DFT results

| Crystal | Space group | System | Theory | Remark | Local Arrhenius slope at 300 °C, as an activation energy, of the net-transport (not tracer) diffusivity of Si [eV] | Base-10 logarithm of the net-transport diffusion coefficient of silicon, as distinct from its tracer value, in cm²/s at 100 °C | Base-10 logarithm of the net-transport diffusion coefficient of silicon, as distinct from its tracer value, in cm²/s at 300 °C | Base-10 logarithm of the net-transport diffusion coefficient of silicon, as distinct from its tracer value, in cm²/s at 400 °C |
|---|---|---|---|---|---|---|---|---|
| NiSi2 | Fm-3m, #225 | 0.2 at% Si above stoichiometry | RPBE + transition-state theory with r2SCAN vibrations | the same calculation in r2SCAN missed its lab check on diffusion in compounds; which defect holds an off-stoichiometry is unsure; leaves out a mechanism that could be faster | 2.24 | -30.3 | -19.8 | -16.9 |